{"formula": "Ba2Ir4In13", "sg": "Cmc21", "xc": "DFT-r2SCAN", "interband ε2 (0.5 eV)": 51, "interband ε2 (0.75 eV)": 36, "interband ε2 (1 eV)": 31, "interband ε2 (1.25 eV)": 26, "interband ε2 (1.5 eV)": 24, "interband ε2 (2 eV)": 21}
{"formula": "Na6Au2Ga", "sg": "R-3m", "xc": "DFT-r2SCAN", "interband ε2 (3 eV)": 5.2, "interband ε2 (5 eV)": 2.1}
{"formula": "Mo2NiB2 (molybdenum nickel boride)", "sg": "P4/mbm", "xc": "DFT-r2SCAN", "interband ε2 (0.5 eV)": 65, "interband ε2 (0.75 eV)": 42, "interband ε2 (1 eV)": 37, "interband ε2 (1.25 eV)": 36, "interband ε2 (1.5 eV)": 34, "interband ε2 (2 eV)": 24}
{"formula": "SrCuGa2Al", "sg": "I-4m2", "xc": "DFT-r2SCAN", "interband ε2 (3 eV)": 13, "interband ε2 (5 eV)": 6.2}
{"formula": "LaAg3", "sg": "Pmmn", "xc": "DFT-r2SCAN", "interband ε2 (0.5 eV)": 69, "interband ε2 (0.75 eV)": 52, "interband ε2 (1 eV)": 44, "interband ε2 (1.25 eV)": 32, "interband ε2 (1.5 eV)": 22, "interband ε2 (2 eV)": 10}
{"formula": "TiIr2Be", "sg": "Fm-3m", "xc": "DFT-r2SCAN", "interband ε2 (0.5 eV)": 12, "interband ε2 (0.75 eV)": 12, "interband ε2 (1 eV)": 15, "interband ε2 (1.25 eV)": 23, "interband ε2 (1.5 eV)": 33, "interband ε2 (2 eV)": 35}
{"formula": "YAg2In", "sg": "P63/mmc", "xc": "DFT-r2SCAN", "interband ε2 (3 eV)": 13, "interband ε2 (5 eV)": 7.0}
{"formula": "Sr3La2Pt4Zn2", "sg": "P-3m1", "xc": "r2SCAN+rVV10", "interband ε2 (0.5 eV)": 86, "interband ε2 (0.75 eV)": 42, "interband ε2 (1 eV)": 25, "interband ε2 (1.25 eV)": 19, "interband ε2 (1.5 eV)": 18, "interband ε2 (2 eV)": 13}
{"formula": "Mg2Ru5GaP2", "sg": "P4/mbm", "xc": "DFT-r2SCAN", "interband ε2 (3 eV)": 10, "interband ε2 (5 eV)": 7.9}
{"formula": "Ir2CuSn4", "sg": "R-3m", "xc": "DFT-r2SCAN", "interband ε2 (3 eV)": 12, "interband ε2 (5 eV)": 9.7}
{"formula": "Nb6GaGe", "sg": "Pm-3", "xc": "DFT-r2SCAN", "interband ε2 (0.5 eV)": 113, "interband ε2 (0.75 eV)": 57, "interband ε2 (1 eV)": 33, "interband ε2 (1.25 eV)": 36, "interband ε2 (1.5 eV)": 33, "interband ε2 (2 eV)": 26}
{"formula": "ZrNi", "sg": "Pnma", "xc": "DFT-r2SCAN", "interband ε2 (0.5 eV)": 78, "interband ε2 (0.75 eV)": 49, "interband ε2 (1 eV)": 45, "interband ε2 (1.25 eV)": 31, "interband ε2 (1.5 eV)": 24, "interband ε2 (2 eV)": 25}